Computed values

With r2SCAN meta-GGA, we obtain for an H atom (neighbours Zn at 1.69 Å (which has 4 O), In at 2.07 Å (5 O); nearest O at 2.32 and 2.45 Å) at interstitial H (charge 0; as H on metal; nearest metals Zn at 1.7 Å, In at 2.1 Å, Zn at 2.6 Å, In at 2.8 Å and In at 3.0 Å) in amorphous phase of In-Ga-Zn-O with 2:1:1 cation stoichiometry (remark: a learned potential made the glass; the structure isn't a minimum in HSE06; this form is never the stable one in HSE06) an isotropic hyperfine coupling a_iso(¹H) of 561 MHz, a weakest principal hyperfine coupling to the hydrogen-1 nucleus of 559 MHz, a ¹H hyperfine coupling tensor principal component (intermediate in magnitude) of 561 MHz and a largest-magnitude principal value of the ¹H hyperfine tensor of 564 MHz. Calculations on a C atom (in C2H5S; bonded to 3 H and C) of the adsorbed product of the step OH* + EtSH → SEt* + H2O on silanol-terminated SiO2 (α-cristobalite, (101) face) with 4.9 single ≡Si–OH sites per nm² (surface coverage 0.61 nm⁻²) with PBEsol ΔSCF on r2SCAN+rVV10 geometries (remark: its lab check passed, but had no case like this; the product may have lower forms) yield a C 1s binding energy (referenced to the vacuum level of the adsorbate-free surface, calibrated to one measured line) of 290.38 eV.